Computed values

1. ScF3(100) at its fivefold site, reaction Sc* + DME(g) → Sc(DME)* (DME = 1,2-dimethoxyethane) at a top Sc atom (originally bonded to 5 F), 1.62 nm² cell: ωB97M-V//r2SCAN+rVV10 (remark: not checked against measurements; includes a rearrangement of the surface) reaction energy of the ligand's uptake -2.31 eV
2. Ga2O3(010) (β phase, bare surface), reaction GaCl3* + NMe3(g) → GaCl3(NMe3)* at a top Ga atom (originally bonded to 3 O), in-plane supercell area: 1.37 nm2: r2SCAN+rVV10 (remark: not checked against measurements; a state may be metastable; the surface is metastable, as it has a lower form) reaction energy of the ligand's uptake -0.89 eV
3. amorphous HfOF2, reaction Hf(C2H5)* + F* + Zn(C2H5)2(g) → Hf(C2H5)2* + ZnF(C2H5)(g) at a top Hf atom (originally bonded to 6 F), in-plane supercell area: 1.39 nm2: rev-vdW-DF2//r2SCAN+rVV10 (remark: not checked against measurements; a state may be metastable; one site of one small amorphous model) reaction energy of the ligand's uptake 1.04 eV
4. SnF4(001), reaction Sn(acnac)2* + F* + Hacnac(g) → Sn(acnac)3* + HF(g) (acnac = 4-iminopent-2-en-2-olate) at a top Sn atom (originally bonded to 6 F), 1.65 nm² cell: r2SCAN+rVV10 (remark: not checked against measurements; a state may be metastable) reaction energy of the ligand's uptake 0.14 eV
5. Y2O3(111) (bixbyite, Ia-3, fluorinated surface, 3.1 F/nm²), reaction Y(OCH3)* + F* + Si(CH3)3(OCH3)(g) → Y(OCH3)2* + SiF(CH3)3(g) at a top Y atom (originally bonded to 3 O and 3 F), in-plane supercell area: 1.94 nm2: ωB97M-V//r2SCAN+rVV10 (remark: not checked against measurements) reaction energy of the ligand's uptake 0.00 eV
6. adatom on Ni(111), reaction Ni(HCOO)* + HCOOH(g) → Ni(HCOO)2* + 0.5 H2(g) at the added Ni atom (originally bonded to 3 Ni), in-plane supercell area: 1.30 nm2: RPBE//r2SCAN+rVV10 (remark: not checked against measurements; a state may be metastable) reaction energy of the ligand's uptake 0.01 eV
7. fluorinated rutile SnO2(110), with 9.3 F per nm², reaction Sn(CH3)2* + F* + CH4(g) → Sn(CH3)3* + HF(g) at a top Sn atom (originally bonded to 5 O and 1 F), 1.29 nm² cell: RPBE//r2SCAN+rVV10 (remark: not checked against measurements; a state may be metastable; sensitive to the slab's thickness) reaction energy of the ligand's uptake 1.02 eV
8. fluorinated m-ZrO2(-111), F areal density 18.0 × 10¹⁴ cm⁻², reaction Zr(acac)* + F* + Hacac(g) → Zr(acac)2* + HF(g) at a top Zr atom (originally bonded to 6 F; already out on the surface, 6.4 Å from its lattice site), rebuilt surface, 1.33 nm² simulation cell: r2SCAN+rVV10 (remark: not checked against measurements; includes a rearrangement of the surface; the last uptake includes an O atom's return to its site; the surface has many rebuilt forms, and lower ones may exist; the surface is metastable, as it has a lower form) reaction energy of the ligand's uptake -0.76 eV
9. LaF3(0001) surface, reaction La* + F* + CF3COOH(g) → La(CF3COO)* + HF(g) at a top La atom (originally bonded to 9 F), in-plane supercell area: 1.33 nm2: r2SCAN+rVV10 (remark: not checked against measurements) reaction energy of the ligand's uptake -0.27 eV
10. ZnF2(110) surface, reaction Zn* + F* + CF3COOH(g) → Zn(CF3COO)* + HF(g) at a top Zn atom (originally bonded to 5 F), in-plane supercell area: 1.65 nm2: r2SCAN+rVV10 (remark: not checked against measurements) reaction energy of the ligand's uptake -0.65 eV
11. GaF3 (01-12) with one GaF3 unit added, reaction Ga(PMe3)* + PMe3(g) → Ga(PMe3)2* at the added Ga atom (originally bonded to 6 F), in-plane supercell area: 2.01 nm2: ωB97M-V//r2SCAN+rVV10 (remark: not checked against measurements; a state may be metastable) reaction energy of the ligand's uptake -1.47 eV
12. FeCl2(10-14) surface, reaction Fe(CH3CN)* + CH3CN(g) → Fe(CH3CN)2* at a top Fe atom (originally bonded to 5 Cl), in-plane supercell area: 1.50 nm2: HSE06-D3(BJ)//r2SCAN+rVV10 (remark: not checked against measurements) reaction energy of the ligand's uptake -0.35 eV
13. bare α-Al2O3(0001), reaction Al(OCH3)2* + CH3OH(g) → Al(OCH3)3* + H* (on O) at a top Al atom (originally bonded to 3 O), 1.37 nm² cell: RPBE//r2SCAN+rVV10 (remark: not checked against measurements) reaction energy of the ligand's uptake -2.46 eV
14. bare NiO(100), reaction NiCl2* + pyridine(g) → NiCl2(py)* (py = pyridine) at a top Ni atom (originally bonded to 5 O), 1.38 nm² cell: ωB97M-V//r2SCAN+rVV10 (remark: not checked against measurements) reaction energy of the ligand's uptake -1.45 eV
15. clean bixbyite Sc2O3(111), reaction Sc(OCH3)2* + CH3OH(g) → Sc(OCH3)3* + H* (on O) at a top Sc atom (originally bonded to 5 O), in-plane supercell area: 1.67 nm2: r2SCAN+rVV10 (remark: not checked against measurements; a state may be metastable) reaction energy of the ligand's uptake -1.26 eV
16. NiF2(110) surface, reaction Ni* + F* + C2H6(g) → Ni(C2H5)* + HF(g) at a top Ni atom (originally bonded to 5 F), in-plane supercell area: 1.20 nm2: HSE06-D3(BJ)//r2SCAN+rVV10 (remark: not checked against measurements) reaction energy of the ligand's uptake 2.49 eV